Computed values

At the DFT-LDA level, neutral V(O) (next to 2 Ti) in NbTiSr2O6 in P4/mmm, tetragonal (30-atom host supercell, chemical potentials taken from the elemental phases) shows a formation enthalpy of 6.47 eV.
According to GGA-PBE, neutral V(Pb) in rock salt PbSe (Se-rich case, periodic cell with 32 atoms) has a formation enthalpy of 1.23 eV.
According to GGA-PBEsol, neutral Fe(S) in FeAsS in P2_1/c, monoclinic (36-atom host supercell, chemical potentials taken from the elemental phases) has a formation enthalpy of 4.19 eV.
At the PET-OMat-S (machine-learned potential) level, neutral V(Mo) in ordered W0.5Mo0.5N in P3m1, trigonal (36-atom host supercell, chemical potentials taken from the elemental phases) shows a formation enthalpy of 2.09 eV.